First-principles data

According to DFT-HSE06, tetragonal ordered Hg0.5Zn0.5SnAs2 [I-4] (temperature: 300) has a Γ_4ph/Γ_total of heat-carrying modes (300 K, BTE, HSE06) of 21.0 % and a Λ50 at 300 K (phonon BTE, HSE06) of 186.1 nm.
According to DFT-r2SCAN, monoclinic Ca4Cu (401) [C2/m] has an E_vac − EF of 2.82 eV.
At the DFT-HSE06 level, La3Al5O12 garnet shows a calculated direct band gap of 5.20 eV.
At the r2SCAN+rVV10 level, kesterite Cu2ZnGeS4 [I-4] shows a lattice contribution to the thermal conductivity at 300 K, maximized over direction (Boltzmann equation, r2SCAN functional) of 9.35 W m⁻¹ K⁻¹.
At the DFT-r2SCAN level, orthorhombic Zn2PN3 [Cmc2_1] shows a ρ of 5.39 g cm⁻³, a signed distance to the hull of all other phases (positive above) of -202 meV per atom and a cohesive energy (E_coh) of 3.98 eV per atom.
At the Boltzmann equation in r2SCAN level, orthorhombic BiMoO4 [Cmcm] (remark: without scattering by electrons; metallic, and in good metals electrons carry most of the heat; the lattice part leaves out scattering by electrons, so may be too high) shows a κph anisotropy (most conductive over least conductive direction) at T = 300 K in r2SCAN of 3.24, a r2SCAN phonon thermal conductivity κph in the direction of poorest heat conduction at 300 K of 2.15 W m⁻¹ K⁻¹ and a r2SCAN BTE lattice thermal conductivity at 300 K, averaged over x, y and z of 4.11 W m⁻¹ K⁻¹.
According to DFT-r2SCAN, rhombohedral Pt3Cd2 [R32] has a net magnetization of 0.00 Bohr magnetons per atom.
At the r2SCAN+D4 level, rhombohedral Bi10Se3 [R-3m] shows a shear modulus G of 18 GPa and a Young's modulus of 46 GPa.
According to DFT-r2SCAN, orthorhombic CaCu2Si [Pnma] has a cell volume per atom of 16.5 Å^3/atom.
At the DFT-PBEsol level, tetragonal LaAu3In4 (101) [P4/mmm] shows an E_vac − EF of 3.72 eV.
At the perturbation theory (r2SCAN) level, tetragonal copper indium telluride [I-42d] shows an ε∞ used in AMSET of 11.8.
At the DFT-r2SCAN level, tetragonal ScHf2Sb (100) [I-4] shows an E_vac − EF of 3.38 eV.
At the r2SCAN+rVV10 level, HgCd3Se4 [P-43m] shows a bulk modulus of 54 GPa.
According to Boltzmann equation in r2SCAN, tetragonal CsMgP [P4/nmm] has a Wigner coherence term as a fraction of the total lattice thermal conductivity at 300 K (r2SCAN, Boltzmann transport) of 2.00 %, a κph anisotropy ratio (max/min, 300 K, r2SCAN-BTE) of 4.10, a lattice thermal conductivity along the least conductive direction at 300 K (dispersion-corrected r2SCAN) of 1.09 W m⁻¹ K⁻¹, an average frequency-normalised phonon broadening at 300 K from r2SCAN including dispersion interactions of 1.7 % and a r2SCAN BTE lattice thermal conductivity at 300 K, averaged over x, y and z of 3.34 W m⁻¹ K⁻¹.
According to DFT-r2SCAN, the (20-1) surface of MgAg3Sn [P21/m] has an E_vac − EF of 4.21 eV.
According to DFT-r2SCAN, TiTaMo [P4/nmm] has an E_form of -0.10 eV per atom.
According to DFT-r2SCAN, rhombohedral Ba3NiO4 [R3c] (remark: the magnetic order is undecided) has a net magnetization of 0.25 Bohr magnetons per atom.
At the DFT-r2SCAN level, monoclinic GdZnIn2 [C2/m] shows a bulk modulus of 62 GPa.
At the DFT-r2SCAN level, tetragonal triiron boride [I-4] shows a cell volume per atom of 9.8 Å^3/atom.
At the PBEsol, with HSE06's band energies level, tetragonal ordered Cd0.5Zn0.5Te [I-42d] (carriers: electrons) shows an acoustic-phonon resistivity share ρac/ρ for electrons (nearest 5%) of 0.00 % and a m*_DOS (electrons, HSE06 bands) of 0.11 m0.
According to DFT-r2SCAN, tetragonal CuGaGeS4 [I-4] has a high-frequency dielectric constant of 7.05, a lowest zone-centre optical mode frequency of 98 cm^-1, a max. Gamma-point phonon frequency (incl. LO/TO splitting) of 406 cm^-1 and a maximum eigenvalue of the total (electronic + ionic) static dielectric tensor of 10.3.
At the Boltzmann equation in the hybrid HSE06, with Si's mass set to 75 level, rhombohedral Y2SiTe [R-3m] (temperature: 300, mass of: Si, mass: 75.0) (remark: without scattering by electrons; metallic, and in good metals electrons carry most of the heat; the lattice part leaves out scattering by electrons, so may be too high) shows an average κL at 300 K (HSE06 BTE, one element's mass modified) of 12.55 W m⁻¹ K⁻¹, a largest principal value of the HSE06 BTE lattice thermal conductivity tensor at 300 K after mass substitution on one element of 12.58 W m⁻¹ K⁻¹, a smallest eigenvalue of κ_lat (HSE06, phonon BTE, T = 300 K, one element's mass altered) of 12.54 W m⁻¹ K⁻¹, a lattice thermal conductivity anisotropy ratio κ_max/κ_min at 300 K (BTE, HSE06, one element's mass changed) of 1.00, an isotopically pure κ_lat at 300 K (orientational average, phonon BTE, HSE06, mass substitution on one element) of 13.12 W m⁻¹ K⁻¹ and a κ_lat(300 K) along the a axis from the BTE with HSE06 force constants and mass substitution on one element of 12.54 W m⁻¹ K⁻¹.
At the DD-r2SCANH level, aluminum nitride shows a calculated bandgap energy of 6.65 eV. As measured, it has a band gap of 6.2 eV (adamantine, 300 K).
At the G0W0 from r2SCAN level, cubic niobium monoxide [Pm-3m] shows a quasiparticle band narrowing at the Fermi energy (G₀W₀ on top of r²SCAN) of 2 %, an occupied quasiparticle bandwidth from one-shot GW on r2SCAN of 9.49 eV and a Z(EF) from r2SCAN-based G0W0 of 0.688.
At the r2SCAN+rVV10 level, stannite-type Cu2CdSiTe4 shows a κL along a at 300 K (BTE, r2SCAN) of 5.43 W m⁻¹ K⁻¹, a b-axis κl at T = 300 K obtained by solving the BTE with the r²SCAN functional of 5.43 W m⁻¹ K⁻¹, a κL along c at 300 K (r2SCAN-BTE) of 4.28 W m⁻¹ K⁻¹, a MFP below which phonons contribute 50% of κ_lat at 300 K (r²SCAN, BTE) of 121.6 nm, an isotopically pure average lattice thermal conductivity at 300 K (r2SCAN, BTE) of 5.12 W m⁻¹ K⁻¹ and a 4-phonon to total scattering rate ratio for heat-carrying modes (phonon BTE, r2SCAN, 300 K) of 17.0 %.
According to optB86b-vdW, monoclinic hafnium triselenide [P2_1/m] has an E_form of -1.03 eV per atom.
At the DFT-r2SCAN level, hexagonal Hf2MoAl3 [P6_3/mmc] shows a shear modulus G of 91 GPa and a Young's modulus of 224 GPa.
At the DFT-r2SCAN level, TcCoGe4 [I4/mcm] shows a net magnetization of 0.00 Bohr magnetons per atom.
According to DFT-r2SCAN, orthorhombic TaGa2 (210) [Pnma] has a surface energy σ of 1.51 J m-2.
At the ensemble Monte Carlo (on r2SCAN's valleys corrected by HSE06) level, rhombohedral ScInTe3 [R3m] (bands: hse06, direction: fastest, kelvin: 300, field: 100, length: 50) shows a Monte Carlo electron mobility along the field of 110 cm²/Vs.
At the r2SCAN+DMFT at 600 K with a fixed double counting, paramagnetic, from the conductivity under 0.5 eV level, L10 MnPd [P4/mmm] shows a DMFT plasma frequency from the optical conductivity below 0.5 eV of 3.94 eV.
According to DFT-r2SCAN, tetragonal ordered Mg0.5Cd0.5Te [P-4m2] has a ρ of 4.72 g cm⁻³, a signed distance to the hull of all other phases (positive above) of 3 meV per atom and a cohesive energy (E_coh) of 2.64 eV per atom.